Compound; Symmetry; System; Theory; Remark; Result
NbC (niobium carbide); Fm3̄m; point defect Oᵢ, O pushes one C aside and takes its lattice position, H₂O/H₂ atmosphere at 1 bar of each gas, barring compound formation; RPBE on rescaled r2SCAN geometries; "not checked against measurements; the defect's cell may have distorted, which slightly raises its energy"; "log10 of the equilibrium concentration of dissolved O in atoms per host atom at 100 °C -54.7; log10 of the equilibrium concentration of dissolved O in atoms per host atom at 400 °C -30.6; log10 of the equilibrium concentration of dissolved O in atoms per host atom at 800 °C -19.2"
TiTaN₂ (titanium tantalum nitride); I4₁/amd; point defect Oᵢ, H₂O and H₂ partial pressures of 1 bar each, compound formation neglected; RPBE on rescaled r2SCAN geometries; "not checked against measurements; the real crystal is probably full of vacancies, unlike this ideal one"; "log10 of the equilibrium concentration of dissolved O in atoms per host atom at 100 °C -51.5; log10 of the equilibrium concentration of dissolved O in atoms per host atom at 400 °C -29.7; log10 of the equilibrium concentration of dissolved O in atoms per host atom at 800 °C -19.4"
Mo₂C (molybdenum carbide); Pbcn; point defect Oᵢ, p(O₂) = 1 bar, compound formation neglected; r2SCAN+rVV10 on rescaled r2SCAN geometries; "not checked against measurements; the lowest interstitial has a host atom off its site, which may take a high barrier to reach; in the undisturbed crystal it would dissolve less, bind to vacancies more strongly and perhaps move faster"; log10 of the equilibrium concentration of dissolved O in atoms per host atom at 800 °C -2.4